DFT results

the reaction Ru(C2H5)Cp(CO)2* → Ru(CH3CH)Cp(CO)2* + H* on Ru(0001) precovered with 1.3 (Cp) per nm² (in-plane cell area 1.59 nm²) was studied in harmonic transition-state theory on r2SCAN+rVV10//rev-vdW-DF2 (remark: the same calculation in rev-vdW-DF2 missed its lab check on clean surfaces' barriers; may be too fast, as any rise to the separated fragments isn't counted), where its lg(k_fwd/s⁻¹) at 200 °C equals 11.3, its lg(k_fwd/s⁻¹) at 300 °C equals 11.6, its lg(k_fwd/s⁻¹) at 400 °C equals 11.8 and its log10 γ (reaction probability per gas-phase collision with the surface, no blocking by the layer, 300 °C) equals 0.0.
CH3CH2CH2CH2* → CH3CH2CH2CH* + H* on Al/Ir-terminated IrAl(110) was studied in harmonic transition-state theory on RPBE//rev-vdW-DF2, where its lg(k_fwd/s⁻¹) at 200 °C equals 9.3, its lg(k_fwd/s⁻¹) at 300 °C equals 10.1, its lg(k_fwd/s⁻¹) at 400 °C equals 10.6 and its log10 of the reverse reaction rate per site in s⁻¹ at unit coverages and 300 °C equals 8.7.
Within harmonic transition-state theory on r2SCAN+rVV10//rev-vdW-DF2, CH2CH(ads) → C2H2(ads) + H(ads) on tetragonal MoSi2(110) (Mo/Si termination) (remark: the same calculation in rev-vdW-DF2 missed its lab check on barriers) is found to have a lg(k_fwd/s⁻¹) at 200 °C of 11.5, a lg(k_fwd/s⁻¹) at 300 °C of 11.7, a lg(k_fwd/s⁻¹) at 400 °C of 11.9 and a log10 of the reverse reaction rate per site in s⁻¹ at unit coverages and 300 °C of 6.4.
Within harmonic transition-state theory on optB88-vdW//rev-vdW-DF2, the reaction MoF5* + AlH3* → AlH3F* + MoF4* on Mo(110) (remark: the same calculation in rev-vdW-DF2 missed its lab check on barriers; a reactant or product has no intact minimum; further bonds break past the saddle) is found to have a 200 °C forward rate constant per site at unit coverages, log10(k/s⁻¹) of 5.2, a 300 °C forward rate constant per site at unit coverages, log10(k/s⁻¹) of 6.6 and a 400 °C forward rate constant per site at unit coverages, log10(k/s⁻¹) of 7.5.
Within harmonic transition-state theory on RPBE//rev-vdW-DF2, O* + NH3* → OH* + NH2* on Si-terminated C54-structured TiSi2(111) is found to have a 200 °C forward rate constant per site at unit coverages, log10(k/s⁻¹) of 7.1, a 300 °C forward rate constant per site at unit coverages, log10(k/s⁻¹) of 8.0, a 400 °C forward rate constant per site at unit coverages, log10(k/s⁻¹) of 8.6 and a log10 of the reverse reaction rate per site in s⁻¹ at unit coverages and 300 °C of 9.9.
Within harmonic transition-state theory on RPBE//rev-vdW-DF2, the reaction Rh(EtCp)* + O* → Rh* + cyclo[C(CH2CH3)(O)CHCHCHCH]* on Rh(111) (remark: the saddle is only one stage's, and another may be higher; a much lower path may exist; DFT didn't follow the whole path) is found to have a 200 °C forward rate constant per site at unit coverages, log10(k/s⁻¹) of -12.4, a 300 °C forward rate constant per site at unit coverages, log10(k/s⁻¹) of -8.1, a 400 °C forward rate constant per site at unit coverages, log10(k/s⁻¹) of -5.2 and a log10 of the reverse reaction rate per site in s⁻¹ at unit coverages and 300 °C of 7.2.
Within harmonic transition-state theory on optB88-vdW//rev-vdW-DF2, the reaction Zn(Me-amd)(C2H5)* → Zn(C2H5)* + Me-amd* on Ir(111) (Me-amd: N,N'-dimethylacetamidinate) (remark: the same calculation in rev-vdW-DF2 missed its lab check on barriers; no saddle was found on the path) is found to have a lg(k_fwd/s⁻¹) at 200 °C of 12.8, a lg(k_fwd/s⁻¹) at 300 °C of 13.1, a lg(k_fwd/s⁻¹) at 400 °C of 13.1, a log10 of the reverse reaction rate per site in s⁻¹ at unit coverages and 300 °C of 6.0 and a base-10 logarithm of the reactive sticking coefficient at 300 °C of 0.0.
Within harmonic transition-state theory on optB88-vdW//rev-vdW-DF2, HN(CH3)2* → N(CH3)2* + H* on N/Ti-terminated TiN(100) (remark: the same calculation in rev-vdW-DF2 missed its lab check on barriers) is found to have a lg(k_fwd/s⁻¹) at 200 °C of 2.4, a lg(k_fwd/s⁻¹) at 300 °C of 4.2, a lg(k_fwd/s⁻¹) at 400 °C of 5.5, a log10 of the reverse reaction rate per site in s⁻¹ at unit coverages and 300 °C of 6.6 and a base-10 logarithm of the reactive sticking coefficient at 300 °C of -3.5.